Computed values

r2SCAN meta-GGA gives rhombohedral V₂Mn₃CoSi₂ [R3m] (remark: doubtful: the average over energy may be far from the value at the Fermi level itself, and can even change the other way) an electronic DOS in a window of about ±0.2 eV centered on the Fermi energy of 0.162 states/eV per atom.

r2SCAN meta-GGA gives tetragonal Cu₃Fe₇Ni₂Pd₂ [P4mm] a magnetic moment of 1.57 μ_B/atom.